Computed values

With ωB97X-D3(BJ), we obtain for gaseous SnCl3(NHMe)⁻ (doublet, anion of: trichloro(methylamido)tin) a stockholder (Hirshfeld) charge on Sn of 0.37 e, a least positive Hirshfeld charge at a single Cl center of -0.39 e, a most positive Hirshfeld charge on a single Cl atom of -0.33 e, a Hirshfeld charge on the methylamido ligand of -0.28 e, a spin population (Hirshfeld) of the tin atom of 0.49 and a lowest Hirshfeld spin population among the chlorine atoms of 0.09.